Within GGA-PBEsol, Ga2MgY2 (P4/mbm) is found to have a shear modulus of 41 GPa and a Young's modulus of 102 GPa.
Within DFT-LDA, Co2Ga3 (P-3m1) is found to have a shear modulus of 79 GPa and a Young's modulus of 205 GPa.
B2MgNi5 (Immm) was studied in r²SCAN, where its shear modulus equals 57 GPa and its Young's modulus equals 154 GPa.
PbSb2Te4 (R-3m) was studied in r2SCAN+rVV10, where its shear modulus equals 22 GPa and its Young's modulus equals 54 GPa.